## an In vacancy near the interface of pseudomorphic In0.5Ga0.5As on InP(001), 6.7 Å into the InP from interface 1, at a site bonded to 4 P
HSE results
remark: one site in one model; the defect moves or rebonds away from this site; this method missed its lab check
A_iso(115In) of the atom with the highest spin population, q = 0: 2754.9 MHz